DFT results

Within r2SCAN+rVV10, Cu2ScTe3 [C2/m] is found to have a mass density of 6.24 g cm⁻³, an energy relative to the most stable decomposition products of 9 meV/atom, a cohesive energy (E_coh) of 3.97 eV per atom and a D(EF) of 0.38 per eV per atom.
tetragonal In2GeS [No. 115] was studied in r2SCAN+rVV10, where its mass density equals 5.07 g cm⁻³, its energy relative to the most stable decomposition products equals 54 meV/atom and its cohesive energy (E_coh) equals 3.41 eV per atom.
orthorhombic MnInBr3 [No. 62] was studied in r2SCAN+U+rVV10, where its mass density equals 4.81 g cm⁻³ and its energy relative to the most stable decomposition products equals -2 meV/atom.
orthorhombic Zn2VN3 [No. 36] was studied in r²SCAN, where its mass density equals 5.40 g cm⁻³, its energy relative to the most stable decomposition products equals -125 meV/atom and its cohesive energy (E_coh) equals 4.26 eV per atom.